Compound & Case & Method & Remark & Δφ_bn (positive if EWF rises) [eV] \\
\hline
C interstitial in an Ru(0001)/amorphous Al2O3/Ru(0001) stack & N = 10.5×10¹³ cm⁻², 1.1 Å from the electrode's outermost plane at interface 1 & LAK & one site in one model; only its sign was checked against measurements & 0.05 \\
F on N's site in a stack of amorphous HfO2 and amorphous SiO2 between TiN(001) electrodes with 1.7 more O per nm² & in the electrode's outer plane at interface 1 (with the amorphous HfO2), at a site bonded to 5 Ti, 8.6×10¹³ per cm² & DFT-HSE06 & one site in one model; only its sign was checked against measurements & -0.09 \\